At the DFT-r2SCAN level, an In atom (bonded to 6 O; 2.44 Å from the defect) at interstitial H (charge +1; as a hydroxyl; nearest metals In at 2.4 Å, In at 2.8 Å, In at 2.8 Å, In at 2.9 Å and Ga at 3.0 Å) in amorphous In-Ga-Zn oxide (In:Ga:Zn = 4:1:1) (remark: such values missed their lab check, which had only other elements; a learned potential made the glass) shows a C_Q(¹¹⁵In) of -219 MHz and an EFG asymmetry parameter η of 0.74.